Computed values

Formula  Symmetry  Functional  Result
Mg3ZnGa2  Ibam  DFT (r2SCAN)  computed band gap E_g 0.0 eV
Pt2AgAu  R-3m  DFT (r2SCAN)  DOS at E_F 0.42 per eV per atom
PtO2(O2)  C2/m  r²SCAN+rVV10  elastic constant C44 6.7 GPa; elastic constant C55 7.6 GPa; elastic constant C66 76.5 GPa; elastic constant C15 3.8 GPa; elastic constant C25 -4.1 GPa; elastic constant C35 2.0 GPa
CsHgAsO4  P-1  DFT (r2SCAN)  computed SOC-corrected minimum direct gap 2.57 eV
FeIrAl2  Fm-3m  DFT (r2SCAN)  electronic density of states N(E_F) with SO coupling 0.62 per eV per atom; E_coh (SOC) 5.17 eV/atom
HfTiNi2Sn2  Pm  r²SCAN + SOC  SOC-corrected r2SCAN band gap 0.51 eV
Mg6PtCu5  Cmmm  DFT (r2SCAN)  real part of the dielectric constant at a wavelength of 633 nm -19; imaginary part of the relative permittivity at 633 nm 15
CrAu4  I4/m  DFT (r2SCAN)  elastic constant C11 190 GPa; elastic constant C12 122 GPa; elastic constant C13 123 GPa; elastic constant C33 178 GPa; elastic constant C44 43.6 GPa; elastic constant C66 45.7 GPa
Mn2Fe4Ge2C  Fmmm  DFT (r2SCAN)  resistivity–mean free path product along the worst axis 26.8 ×10⁻¹⁶ Ω m²
PtAu3Ga2  Cmc21  DFT (r2SCAN)  reflectance at a wavelength of 450 nm 61 %; reflectance at a wavelength of 550 nm 64 %; reflectance at a wavelength of 633 nm 64 %; reflectance at a wavelength of 650 nm 64 %
YPd7Te2  I4/mmm  DFT (r2SCAN)  average volume of yttrium atoms by Bader partitioning 13.3 Å3; average volume of palladium atoms by Bader partitioning 19.0 Å3; average volume of tellurium atoms by Bader partitioning 21.1 Å3
C4H8ClN  P21/c  r²SCAN+rVV10 shifted to the HSE06 gap  photon energy at which the direct absorption coefficient reaches 1 μm⁻¹ 6.91 eV; computed excess of the optical onset over the energy gap 0.08 eV; photon energy at which the direct absorption coefficient reaches 10 μm⁻¹ 7.03 eV; absorption coefficient at 589 nm from direct transitions 0.00 per μm; theoretical maximum power conversion efficiency of a 0.5 μm thick solar cell from direct absorption 0.0 %
Cs2Hg3Cl8  C2/m  hybrid DFT (HSE06)  computed smallest direct gap 4.32 eV; computed electronic band gap E_g with SOC included 4.16 eV; computed SOC-corrected minimum direct gap 4.29 eV
Cu5FeO8  F-43m  r²SCAN+U  μ_Fe -3.72 Bohr magnetons
BaZnCoF6  C2/c  r²SCAN+U  enthalpy of formation -3.0 eV/atom
TlAg2SnCl8  P-1  r²SCAN+rVV10  electronic density of states N(E_F) with SO coupling 0.20 per eV per atom
ScFeGa2  Cmcm  DFT (r2SCAN)  μ_Sc -0.12 Bohr magnetons; μ_Fe 2.44 Bohr magnetons
TlGaOS  Pca21  r²SCAN+rVV10  average electron effective mass 0.55 m_0
Na2CaPaF8  I-4m2  hybrid DFT (HSE06)  maximum absolute site-projected moment within Pa spheres 0.83 Bohr magnetons
VP2O4Cl7  P-1  r²SCAN+rVV10  average volume of vanadium atoms by Bader partitioning 7.1 Å3; average volume of phosphorus atoms by Bader partitioning 4.5 Å3; average volume of oxygen atoms by Bader partitioning 15.7 Å3; average volume of chlorine atoms by Bader partitioning 30.7 Å3
TiTa3Ir4  P4/mmm  DFT (r2SCAN)  absorption cross section per particle volume (C_abs/V) for a small sphere immersed in water, 400 to 700 nm 8.0 μm²/μm³; absorption cross section per particle volume (C_abs/V) for a small sphere immersed in water, 700 to 1350 nm 7.3 μm²/μm³
ZnPuF6·3H2O  P-1  r²SCAN+U  magnetization M 0.2 μB/atom
FrLu3F10  P3m1  hybrid DFT (HSE06)  computed smallest direct gap 8.90 eV; computed electronic band gap E_g with SOC included 8.63 eV; computed SOC-corrected minimum direct gap 8.73 eV
LaAsS  Pnma  DFT (r2SCAN)  DOS at E_F 0.002 per eV per atom